DFT results

Compound  Space group  Case  Theory  Surface energy [J/m2]
L12 TaIr3  Pm-3m  (311) surface plane, 3.5 Å film  GGA-PBEsol  3.57